DFT-PBEsol predicts that cubic silver oxide (Pn-3m) (-0.75% axial strain in the [110] direction) has a frequency of the lowest Γ-point optical mode (negative values denote imaginary frequencies) of 43.27 cm-1.

SevenNet-l3i5+D3(BJ) (machine-learned potential) gives Cd2SSe (R3m) (biaxially strained by -3% in the (0001) plane) a frequency of the lowest Γ-point optical mode (negative values denote imaginary frequencies) of 25.08 cm-1.

PET-OMat-S (machine-learned potential) gives AgCrTe2 (R3m) a frequency of the lowest Γ-point optical mode (negative values denote imaginary frequencies) of 53.38 cm-1.

SevenNet-l3i5 (machine-learned potential) gives MnCoNiAl (P4mm) a frequency of the lowest Γ-point optical mode (negative values denote imaginary frequencies) of 181.2 cm-1.

DFT (LDA) predicts that CdHgTe2 (P3m1) (+2% biaxial strain in the (0001) plane) has a frequency of the lowest Γ-point optical mode (negative values denote imaginary frequencies) of 23.17 cm-1.

DFT-PBEsol gives tetragonal stannous fluoride (+2% biaxial strain in (001), no Poisson relaxation) a frequency of the lowest Γ-point optical mode (negative values denote imaginary frequencies) of 40.04 cm-1, an average electronic part of the relative permittivity of 3.552, an orientationally averaged refractive index in the long-wavelength limit of 1.885 and an optical birefringence (extraordinary minus ordinary) of 0.006.

PET-OMat-S (machine-learned potential) predicts that InBP2 (P-4m2) has a frequency of the lowest Γ-point optical mode (negative values denote imaginary frequencies) of 107.7 cm-1.

DFT-PBE predicts that CdZnSeTe (Pmm2) (-1.6% biaxial strain in the (100) plane) has a frequency of the lowest Γ-point optical mode (negative values denote imaginary frequencies) of 44.83 cm-1.

SevenNet-l3i5 (machine-learned potential) gives PtCuAl5 (Cm) a frequency of the lowest Γ-point optical mode (negative values denote imaginary frequencies) of 67.28 cm-1.

DFT-PBE gives an ultrathin sheet of molybdenum disulfide (using the MoSe2 cell parameters) a frequency of the lowest Γ-point optical mode (negative values denote imaginary frequencies) of 261.1 cm-1.

PBE+D3 gives InGa2P2Sb (P3m1) a frequency of the lowest Γ-point optical mode (negative values denote imaginary frequencies) of 38.83 cm-1.

PET-OMat-S (machine-learned potential) predicts that Al7P4As3 (R3m) has a frequency of the lowest Γ-point optical mode (negative values denote imaginary frequencies) of 46.00 cm-1.